{"compound": "rhombohedral Ni₃Ga₄", "space_group": "No. 166", "system": "(112̄0) face, no spin", "method": "r²SCAN", "E_surf [J m-2]": 1.27}